First-principles data

1. tetragonal zirconium tin oxide (ZrSnO4) [No. 119]: r2SCAN mean on site force constant (Zr) 399 N/m, mean on site force constant (Sn) 418 N/m, mean on site force constant (O) 222 N/m
2. tetragonal strontium calcium gold oxide (Sr4CaAu2O8) [No. 139]: r2SCAN electronic permittivity 4.34, ionic permittivity 14.9, refractive index 2.08, birefringence 0.149, reflectance below the gap 0.124, electronic polarisability 27.6 Å³ per formula unit
3. rhombohedral magnesium zirconium oxide (MgZrO3) [No. 148]: r2SCAN vibrational free energy (50 K) 68 meV/atom, vibrational free energy (100 K) 67 meV/atom, vibrational free energy (200 K) 61 meV/atom, vibrational free energy (298 K) 47 meV/atom, vibrational free energy (600 K) -32 meV/atom, vibrational free energy (1000 K) -192 meV/atom
4. hexagonal cesium magnesium chloride (CsMgCl3) [No. 194]: r²SCAN+rVV10 formation energy -2.35 eV/atom